SrPtSn [Pnma] / r2SCAN / theoretical band gap including spin-orbit coupling: 0.00 eV
SrTaON2 [C2/m] / r²SCAN shifted to the HSE06 gap / n (λ = 589 nm, E at 29° to c): 2.14 / nb(589 nm): 2.38 / refractive index n at 11° from [100] (λ = 589 nm): 3.01